DFT results

formula	symmetry	theory	result
triclinic IO3	P-1	r²SCAN+rVV10	mh* at 14° from [10−1] 2.3 m₀; effective mass of holes at 18° to the b-axis 7.2 m₀; mh* at 24° from [111] 15 m₀
orthorhombic Ag2CaGeS4	I222	r²SCAN	hole effective mass along [001] 0.30 m₀; a-axis hole mass mh,a 0.35 m₀; b-axis hole effective mass 1.3 m₀